{"compound": "HfCp(NMe2)3 adsorbed on a free monolayer of WS2", "system": "coverage 0.72 per nm², intact", "method": "r2SCAN+rVV10", "surface deformation energy [eV]": 0.00, "molecular deformation energy on adsorption [eV]": 0.06, "ΔE_int of the deformed adsorbate and slab [eV]": -0.79, "nonlocal correlation contribution to the adsorption energy (dispersion) [eV]": -0.64}
{"compound": "amorphous In-Ga-Zn oxide (In:Ga:Zn = 3:1:2)", "system": "Ga atom (bonded to 4 O; 2.34 Å from the defect) at interstitial H (charge -1; as a hydroxyl; nearest metals Ga at 2.3 Å, Zn at 2.5 Å, In at 2.6 Å, In at 2.8 Å and Zn at 2.8 Å)", "method": "HSE06 on r2SCAN geometries", "remark": "such values missed their lab check; a learned potential made the glass; it may ionize in a larger cell; metals trap two of the electrons, and in HSE06 such forms are almost never as stable as charge +1", "C_Q(⁷¹Ga) [MHz]": 36.2}